One impact of a neutral 25 eV Ar atom on α-quartz SiO<sub>2</sub>(0001) slab carrying 9.7 geminal silanols per nm², onto which 2.8 HF per nm² were placed (along the surface normal, aiming point 0.1 Å from the uppermost Si atom, trajectory missing H 1.6 Å above the top by 1.57 Å and O 1.6 Å above the top by 1.78 Å, 0 K slab) was studied in r2SCAN molecular dynamics (remark: the total energy wasn't well conserved; one trajectory, not a mean), where its largest recoil energy imparted to any one silicon atom of the target equals 1.95 eV, its largest recoil energy imparted to any one oxygen atom of the target equals 7.70 eV, its largest recoil energy imparted to any one hydrogen atom of the target equals 0.54 eV and its largest recoil energy imparted to any one fluorine atom of the target equals 0.40 eV.